Calculated properties

Within DFT-LDA, beta-SnSe [Cmcm] (+2% uniaxial strain along [001], other dimensions held) (remark: doubtful: the gap is so narrow that the bands may be inverted) is found to have an electron band mass of 0.20 m_e.

Within rVV10, CdI2-type NiO₂ (-1.5% [0001] uniaxial strain) (remark: doubtful: it relaxed to a cell whose proportions differ from the given one's by over 8%) is found to have an electron band mass of 0.72 m_e.

Within r²SCAN+rVV10, SnO [I4/m] (-1.2% (100) biaxial strain) (remark: doubtful) is found to have an electron band mass of 0.56 m_e.

Within HISS, C₇H₅NS₅ [P1̄] (-1% [100] uniaxial strain) is found to have an electron band mass of 1.58 m_e.

Within DFT (PBEsol), Y₃AlO₆ [R3] is found to have an electron band mass of 0.53 m_e.

Within DFT (PBEsol), Pb₅CdSeTe₅ [P3m1] is found to have an electron band mass of 0.16 m_e.

MgZn7O8 [Cm] (+1.6% biaxial strain in the (100) plane, other dimensions held) was studied in r2SCAN meta-GGA, where its electron band mass equals 0.21 m_e.

PbS [Cmcm] was studied in mBEEF, where its electron band mass equals 0.25 m_e. When PbS (Fm-3m) is measured, the electron mass is 0.1 m_e.

Rb2PbF2I4 [I4/mmm] was studied in DFT (PBEsol) (remark: doubtful: the gap is so narrow that the bands may be inverted), where its electron band mass equals 0.31 m_e.

NaLaTi₂O₆ [P4/mmm] was studied in PBEsol+U (remark: doubtful), where its electron band mass equals 0.68 m_e.

Within HSE06 hybrid DFT, MgCd₂Zn₃S₆ [P3m1] (+2% (112̄0) biaxial strain, out-of-plane dimension fixed) is found to have an electron band mass of 0.20 m_e.

C₇F₅N [Pc] was studied in HSE06+D3 (remark: doubtful), where its electron band mass equals 8.54 m_e.

Within r2SCAN meta-GGA, Zn5HgS6 [P1] is found to have an electron band mass of 0.16 m_e.

LaLuO₃ [P3m1] (+1.5% [112̄0] uniaxial strain) was studied in DFT (PBEsol), where its electron band mass equals 1.08 m_e.

Within r²SCAN+D3(BJ), W₃S₂Se₄ [P3m1] is found to have an electron band mass of 0.41 m_e.

Within DFT (PBEsol), BaSrHfS₄ [Cmmm] (+1% (001) biaxial strain) (remark: doubtful) is found to have an electron band mass of 0.23 m_e.

Within DFT (PBEsol), SrO₂ [Pnma] (+0.5% (010) biaxial strain) (remark: doubtful: the k-points may have missed a band edge, or a crossing of bands) is found to have an electron band mass of 1.12 m_e.

BeCd₂SSe₂ [Cm] was studied in optB86b-vdW, where its electron band mass equals 0.14 m_e.

Within r2SCAN meta-GGA, Mg2InSbO6 [R3] is found to have an electron band mass of 0.33 m_e.

SnPb3O6 [R3] was studied in optPBE-vdW, where its electron band mass equals 0.70 m_e.

Within DFT (PBEsol), La3Y2LuO9 [P3m1] (-2.25% biaxial strain in the (10-10) plane, other dimensions held) is found to have an electron band mass of 1.89 m_e.

Within rMS-RPBEl, C22H12S2 [P21] (at 4 GPa) is found to have an electron band mass of 1.65 m_e.

defect chalcopyrite HgGa2Se4 [I-4] (+3% uniaxial strain along [001]) was studied in AM05, where its electron band mass equals 0.11 m_e.

Within r²SCAN+rVV10, PdPtSn₂S₆ [Cm] is found to have an electron band mass of 0.46 m_e.